First-principles data

At the DFT (r2SCAN) level, Zn17Lu2 (No. 166) shows a shear elastic modulus of 60.9 GPa and an elastic modulus (E) of 151 GPa. At the DFT (r2SCAN) level, Cd3Li6As4 (No. 160) shows a shear elastic modulus of 34 GPa and an elastic modulus (E) of 82 GPa. At the r2SCAN+rVV10 level, ThBa2P2S (No. 164) shows a shear elastic modulus of 36 GPa and an elastic modulus (E) of 91 GPa. At the DFT (r2SCAN) level, Nb2SrLiO6F (No. 119) shows a shear elastic modulus of 51.1 GPa and an elastic modulus (E) of 126 GPa. According to DFT (r2SCAN), YbEuPCl (No. 160) has a shear elastic modulus of 29.2 GPa and an elastic modulus (E) of 70 GPa. According to DFT-PBE, RuHoGe (No. 62) has a shear elastic modulus of 47 GPa and an elastic modulus (E) of 127 GPa. At the DFT-PBE level, ErCrO3 (erbium chromite) (No. 62) shows a shear elastic modulus of 96 GPa and an elastic modulus (E) of 247 GPa. According to r2SCAN+rVV10, CaCd2As2 (P-3m1) has a shear elastic modulus of 34 GPa and an elastic modulus (E) of 85 GPa.